DFT results

At the DFT (r2SCAN) level, Na migration by the vacancy mechanism in Au in Fm-3m (on Au's site, paired with a vacancy of Au) (remark: this method missed its lab check on differences between solutes) shows an activation energy for diffusion including vacancy formation, thermal equilibrium vacancies of 0.88 eV and a Q at fixed vacancy concentration of 0.45 eV.

At the LAK on r2SCAN geometries level, a Ga atom (bonded to 4 O; 3.42 Å from the defect) at an O vacancy with one H 2.1 Å away (charge -1; as H on metal; the missing O was bonded to 1 Ga and 3 Zn; the metals nearest to the vacant site are Ga at 1.7 Å, Zn at 1.8 Å, Zn at 2.0 Å, Zn at 2.6 Å and Zn at 2.7 Å) in amorphous InGaZnO4 (cooled at 270 K/ps) (remark: such values missed their lab check; a learned potential made the glass; it may ionize in a larger cell; metals trap two of the electrons, and in HSE06 such forms are almost never as stable as charge +1; includes a lasting rearrangement of the glass) shows a nuclear quadrupole coupling constant C_Q of ⁷¹Ga of 20.5 MHz.